Compound  Symmetry  Case  Method  Remark  Result
trigonal BaSrZn₄P₄  #164  -  r2SCANh  -  calculated least direct gap 1.55 eV; density 4.76 g/cm³; energy above competing phases 21 meV/atom
Li2ScTiB6  P3m1  -  DFT (r2SCAN)  -  formation energy -0.7 eV per atom
monoclinic Hf₄Ta₈Sb₃As  #8  -  DFT (r2SCAN)  -  magnetic moment 0.0 μB per atom
hexagonal ScHTe  #187  -  DFT (r2SCAN)  -  volume 17 Å³ per atom
tetragonal Co₃PtBe₄  #123  -  DFT (r2SCAN)  -  density 9.06 g/cm³; energy above competing phases 39 meV/atom; cohesive energy 4.71 eV/atom; states at Fermi level 0.37 per eV per atom
hexagonal TiTa₄N₆  #182  (202̄3) surface plane  DFT (r2SCAN)  -  surface energy 2.5 J/m²
rhombohedral TlInSeS  #160  -  HSE06+D3  -  calculated least direct gap 1.52 eV; density 7.33 g/cm³
Mo7Tc  Im-3m  spin-orbit: if heavy  r2SCAN with the coupling to phonons  -  Sommerfeld coefficient γ in r2SCAN, with any correction for spin-orbit coupling 29.90 mJ/(mol K²)
Ir3Ga2S2  R-3m  -  Meep, on r2SCAN+rVV10  -  contrast of the mask's dense lines 95.0 %; mask's difference in best focus between two pitches 6.8 nm
tetragonal PdPt₄S₅  #84  (121) surface plane  DFT (r2SCAN)  -  surface energy 0.9 J/m²
tetragonal BaPdF₄  #127  element: F  DFT (PBEsol)  -  mean shielding of ¹⁹F 578 ppm; spread of ¹⁹F's shielding between its sites 0 ppm
Bi2Ti2O7  Fd-3m  -  hybrid DFT (HSE06)  -  formation energy -2.2 eV per atom
trigonal LuSi₃O  #164  -  r2SCAN+rVV10  -  volume 18 Å³ per atom
ScGaN2  Pmc21  -  DFT (r2SCAN)  -  formation energy -1.2 eV per atom
rhombohedral Rb₃KAu₃Br  #166  -  DFT (r2SCAN)  with spin-orbit coupling  energy above competing phases 71 meV/atom
orthorhombic ZnSi₃P₂  #36  (110) surface plane  DFT (r2SCAN)  -  ionization energy 5.3 eV
rhombohedral GeSb₂Te  #160  -  DFT (r2SCAN)  -  volume 32 Å³ per atom
trigonal RuTe₂  #162  -  hybrid DFT (HSE06)  -  calculated least direct gap 1.09 eV
cubic Na₂PtIn  #216  -  DFT (r2SCAN)  -  magnetic moment 0.0 μB per atom
Na4Cd3V3O12Cl  P-43n  -  DFT (r2SCAN)  -  density 3.13 g/cm³; energy above competing phases 73 meV/atom; cohesive energy 4.59 eV/atom
W2Si3O12  Pbcn  (111) surface  DFT (r2SCAN)  -  surface energy 1.5 J/m²
CuAlTeSe  Cc  carriers: electrons  PBEsol, with HSE06's band energies  -  electron mobility from full matrix elements, along the best axis 1800 cm²/(V s); weighted electron mobility, the mobility times the density-of-states mass to the power 3/2 110 cm²/(V s); momentum relaxation time of electrons 160 fs; size of the Seebeck coefficient with 10¹⁸ electrons per cm³, by that model 220 μV/K; acoustic phonons' share of the electrons' resistance, to the nearest 5% 5 %; electrons' density-of-states mass on HSE06's bands 0.16 mₑ
Ge3AsP3  Pnma  temperature: 300  DFT (r2SCAN)  -  lattice thermal conductivity along c at 300 K by the Boltzmann equation in r2SCAN 37.99 W/(m K)
Hf3ZrN4  Pm-3m  -  G₀W₀@r2SCAN  -  lifetime of electrons at 2 eV by G0W0 7.4 fs; inelastic mean free path of electrons at 2 eV by G0W0 6.7 nm; inelastic mean free path of electrons at 5 eV by G0W0 1.2 nm; lifetime of holes at 2 eV by G0W0 6.8 fs; inelastic mean free path of holes at 2 eV by G0W0 6.8 nm